amorphous In-Ga-Zn oxide (In:Ga:Zn = 1:3:6), Zn atom (neighbours O at 2.00, 2.01 and 2.03 Å; nearest metal Zn at 2.83 Å; 2.19 Å from the defect) at an O vacancy holding one H (charge 0; as H on metal; the missing O was bonded to 1 Ga and 3 Zn; nearest metals Zn at 1.8 Å, Ga at 1.9 Å, Zn at 2.2 Å, Zn at 2.7 Å and Zn at 3.5 Å) by r²SCAN (remark: not checked against measurements; a learned potential made the glass; it may ionize in a larger cell; the isotropic part lacks core polarization; this form is never the stable one in HSE06) -> isotropic ⁶⁷Zn hyperfine coupling 137 MHz, principal ⁶⁷Zn hyperfine value (smallest in size) 132 MHz, principal ⁶⁷Zn hyperfine value (middle in size) 134 MHz, principal ⁶⁷Zn hyperfine value (largest in size) 146 MHz
gallium zinc oxide (amorphous, 2 Ga per 1 Zn), Zn atom (neighbours O at 1.92, 1.94, 1.98 and 2.08 Å; nearest metal Ga at 2.90 Å; 6.51 Å from the defect) at an O vacancy holding one H (charge 0; as H on metal; the missing O was bonded to 2 Ga and 1 Zn; nearest metals Zn at 1.6 Å, Ga at 1.9 Å, Ga at 2.2 Å, Zn at 3.3 Å and Zn at 3.6 Å) by r²SCAN (remark: not checked against measurements; a learned potential made the glass; the isotropic part lacks core polarization; this form is never the stable one in HSE06) -> isotropic ⁶⁷Zn hyperfine coupling 9.7 MHz, principal ⁶⁷Zn hyperfine value (smallest in size) 8.9 MHz, principal ⁶⁷Zn hyperfine value (middle in size) 9.1 MHz, principal ⁶⁷Zn hyperfine value (largest in size) 11.1 MHz
InGaZnO₄ (amorphous), Zn atom (neighbours O at 1.91, 1.93 and 1.95 Å; nearest metal In at 2.92 Å; 2.03 Å from the defect) at an O vacancy (charge +1; the missing O was bonded to 1 In and 3 Zn; nearest metals Zn at 2.0 Å, In at 2.1 Å, Zn at 2.2 Å, Zn at 2.5 Å and Zn at 3.4 Å) by HSE06 on r2SCAN geometries (remark: not checked against measurements; a learned potential made the glass; it may ionize in a larger cell; the isotropic part lacks core polarization; this form is never the stable one in HSE06) -> isotropic ⁶⁷Zn hyperfine coupling 48.0 MHz, principal ⁶⁷Zn hyperfine value (smallest in size) 44.9 MHz, principal ⁶⁷Zn hyperfine value (middle in size) 46.5 MHz, principal ⁶⁷Zn hyperfine value (largest in size) 52.6 MHz
gallium zinc oxide (amorphous, 1 Ga per 5 Zn), Zn atom (neighbours O at 1.88, 1.95, 1.97 and 2.08 Å; nearest metal Zn at 2.70 Å; 4.21 Å from the defect) at interstitial H (charge 0; as H on metal; nearest metals Zn at 1.8 Å, Zn at 1.8 Å, Zn at 2.6 Å, Zn at 2.7 Å and Zn at 3.1 Å) by LAK on r2SCAN geometries (remark: a learned potential made the glass; the structure isn't a minimum in HSE06; the isotropic part lacks core polarization; this form is never the stable one in HSE06) -> isotropic ⁶⁷Zn hyperfine coupling -8.4 MHz, principal ⁶⁷Zn hyperfine value (smallest in size) -5.6 MHz, principal ⁶⁷Zn hyperfine value (middle in size) -9.4 MHz, principal ⁶⁷Zn hyperfine value (largest in size) -10.2 MHz
amorphous In-Ga-Zn-O (In:Ga:Zn = 1:1:2), Zn atom (neighbours O at 1.90, 1.92, 1.94 and 2.05 Å; nearest metal Zn at 3.01 Å; 5.85 Å from the defect) at interstitial H (charge 0; as H on metal; nearest metals Zn at 1.7 Å, In at 1.8 Å, Zn at 2.7 Å, Ga at 3.3 Å and In at 3.4 Å) by LAK on r2SCAN geometries (remark: a learned potential made the glass; the structure isn't a minimum in HSE06; the isotropic part lacks core polarization; this form is never the stable one in HSE06) -> isotropic ⁶⁷Zn hyperfine coupling -16.1 MHz, principal ⁶⁷Zn hyperfine value (smallest in size) -9.1 MHz, principal ⁶⁷Zn hyperfine value (middle in size) -16.9 MHz, principal ⁶⁷Zn hyperfine value (largest in size) -22.2 MHz
indium zinc oxide (amorphous, 1 In per 3 Zn), Zn atom (neighbours O at 1.93, 2.01, 2.03 and 2.07 Å; H at 2.02 Å; nearest metal Zn at 2.86 Å; 2.02 Å from the defect) at interstitial H (charge 0; as H on metal; nearest metals Zn at 1.7 Å, Zn at 2.0 Å, Zn at 2.0 Å, Zn at 2.7 Å and Zn at 3.1 Å) by LAK on r2SCAN geometries (remark: a learned potential made the glass; the structure isn't a minimum in HSE06; the isotropic part lacks core polarization; this form is never the stable one in HSE06) -> isotropic ⁶⁷Zn hyperfine coupling -21.6 MHz, principal ⁶⁷Zn hyperfine value (smallest in size) -17.2 MHz, principal ⁶⁷Zn hyperfine value (middle in size) -22.3 MHz, principal ⁶⁷Zn hyperfine value (largest in size) -25.2 MHz
amorphous In-Ga-Zn-O (In:Ga:Zn = 2:1:1), Zn atom (neighbours O at 1.92, 1.94 and 2.04 Å; nearest metal Ga at 2.62 Å; 4.61 Å from the defect) at an O vacancy holding one H (charge 0; as H on metal; the missing O was bonded to 3 In and 1 Ga; nearest metals In at 1.8 Å, In at 2.4 Å, Ga at 2.5 Å, In at 3.5 Å and In at 3.6 Å) by HSE06 on r2SCAN geometries (remark: not checked against measurements; a learned potential made the glass; the isotropic part lacks core polarization; this form is never the stable one in HSE06) -> isotropic ⁶⁷Zn hyperfine coupling 275 MHz, principal ⁶⁷Zn hyperfine value (smallest in size) 260 MHz, principal ⁶⁷Zn hyperfine value (middle in size) 264 MHz, principal ⁶⁷Zn hyperfine value (largest in size) 302 MHz
indium zinc oxide (amorphous, 1 In per 1 Zn), Zn atom (neighbours O at 1.93, 1.95 and 2.06 Å; H at 1.71 Å; nearest metal Zn at 2.82 Å; 1.71 Å from the defect) at an O vacancy holding two H (charge +1; as two H on metals; the missing O was bonded to 2 In and 1 Zn; nearest metals Zn at 1.8 Å, In at 2.1 Å, In at 2.2 Å, In at 3.2 Å and In at 3.4 Å) by LAK on r2SCAN geometries (remark: a learned potential made the glass; the structure isn't a minimum in HSE06; the isotropic part lacks core polarization; this form is never the stable one in HSE06) -> isotropic ⁶⁷Zn hyperfine coupling -1.2 MHz, principal ⁶⁷Zn hyperfine value (smallest in size) -4.6 MHz, principal ⁶⁷Zn hyperfine value (middle in size) -13.9 MHz, principal ⁶⁷Zn hyperfine value (largest in size) 14.9 MHz
gallium zinc oxide (amorphous, 1 Ga per 2 Zn), Zn atom (neighbours O at 1.94, 1.95, 1.96 and 1.97 Å; nearest metal Ga at 2.95 Å; 5.21 Å from the defect) at an O vacancy holding one H (charge 0; as H on metal; the missing O was bonded to 1 Ga and 3 Zn; nearest metals Ga at 2.0 Å, Zn at 2.0 Å, Zn at 2.3 Å, Zn at 2.6 Å and Ga at 3.5 Å) by HSE06 on r2SCAN geometries (remark: not checked against measurements; a learned potential made the glass; the isotropic part lacks core polarization; this form is never the stable one in HSE06) -> isotropic ⁶⁷Zn hyperfine coupling 19.1 MHz, principal ⁶⁷Zn hyperfine value (smallest in size) 18.1 MHz, principal ⁶⁷Zn hyperfine value (middle in size) 18.2 MHz, principal ⁶⁷Zn hyperfine value (largest in size) 21.1 MHz
amorphous In-Zn oxide (In:Zn = 1:5), Zn atom (neighbours O at 1.97, 2.02, 2.02 and 2.22 Å; H at 1.67 Å; nearest metal Zn at 2.86 Å; 1.67 Å from the defect) at interstitial H (charge 0; as H on metal; nearest metals Zn at 1.7 Å, Zn at 1.7 Å, Zn at 2.6 Å, Zn at 2.8 Å and Zn at 2.9 Å) by r²SCAN (remark: a learned potential made the glass; the isotropic part lacks core polarization; this form is never the stable one in HSE06) -> isotropic ⁶⁷Zn hyperfine coupling -38.6 MHz, principal ⁶⁷Zn hyperfine value (smallest in size) -24.1 MHz, principal ⁶⁷Zn hyperfine value (middle in size) -34.2 MHz, principal ⁶⁷Zn hyperfine value (largest in size) -57.3 MHz
amorphous In-Ga-Zn-O (In:Ga:Zn = 1:3:2), Zn atom (neighbours O at 1.92, 2.01, 2.03 and 2.25 Å; H at 1.60 Å; nearest metal Zn at 2.81 Å; 1.6 Å from the defect) at interstitial H (charge 0; as H on metal; nearest metals Zn at 1.6 Å, Ga at 2.5 Å, Zn at 2.8 Å, Ga at 3.0 Å and In at 3.2 Å) by r²SCAN (remark: a learned potential made the glass; the structure isn't a minimum in HSE06; the isotropic part lacks core polarization; this form is never the stable one in HSE06) -> isotropic ⁶⁷Zn hyperfine coupling 21.1 MHz, principal ⁶⁷Zn hyperfine value (smallest in size) -4.5 MHz, principal ⁶⁷Zn hyperfine value (middle in size) 17.2 MHz, principal ⁶⁷Zn hyperfine value (largest in size) 50.6 MHz
amorphous In-Zn oxide (In:Zn = 1:2), Zn atom (neighbours O at 2.00, 2.01, 2.03, 2.31, 2.33 and 2.45 Å; nearest metal Zn at 2.81 Å; 4.63 Å from the defect) at an O vacancy (charge +1; the missing O was bonded to 2 In and 1 Zn; nearest metals Zn at 1.7 Å, In at 1.8 Å, In at 2.3 Å, In at 3.3 Å and Zn at 3.6 Å) by HSE06 on r2SCAN geometries (remark: not checked against measurements; a learned potential made the glass; the isotropic part lacks core polarization; this form is never the stable one in HSE06) -> isotropic ⁶⁷Zn hyperfine coupling 5.0 MHz, principal ⁶⁷Zn hyperfine value (smallest in size) 4.6 MHz, principal ⁶⁷Zn hyperfine value (middle in size) 4.7 MHz, principal ⁶⁷Zn hyperfine value (largest in size) 5.7 MHz
amorphous In-Ga-Zn-O (In:Ga:Zn = 4:2:3), Zn atom (neighbours O at 1.97, 1.98, 2.13 and 2.27 Å; nearest metal In at 3.04 Å; 2.03 Å from the defect) at an O vacancy (charge +1; the missing O was bonded to 3 In and 1 Zn; nearest metals Zn at 2.0 Å, In at 2.1 Å, In at 2.5 Å, In at 3.0 Å and Zn at 3.6 Å) by HSE06 on r2SCAN geometries (remark: not checked against measurements; a learned potential made the glass; it may ionize in a larger cell; the isotropic part lacks core polarization; this form is never the stable one in HSE06) -> isotropic ⁶⁷Zn hyperfine coupling 111 MHz, principal ⁶⁷Zn hyperfine value (smallest in size) 107 MHz, principal ⁶⁷Zn hyperfine value (middle in size) 108 MHz, principal ⁶⁷Zn hyperfine value (largest in size) 116 MHz
amorphous In-Ga-Zn-O (In:Ga:Zn = 1:4:1), Zn atom (neighbours O at 1.92, 1.94, 2.03 and 2.40 Å; nearest metal Ga at 2.94 Å; 2.0 Å from the defect) at an O vacancy (charge +1; the missing O was bonded to 1 In, 2 Ga and 1 Zn; nearest metals Ga at 1.7 Å, Zn at 2.0 Å, Ga at 2.3 Å, In at 2.4 Å and Ga at 3.5 Å) by r²SCAN (remark: not checked against measurements; a learned potential made the glass; the isotropic part lacks core polarization; this form is never the stable one in HSE06) -> isotropic ⁶⁷Zn hyperfine coupling 72.9 MHz, principal ⁶⁷Zn hyperfine value (smallest in size) 64.7 MHz, principal ⁶⁷Zn hyperfine value (middle in size) 65.8 MHz, principal ⁶⁷Zn hyperfine value (largest in size) 88.3 MHz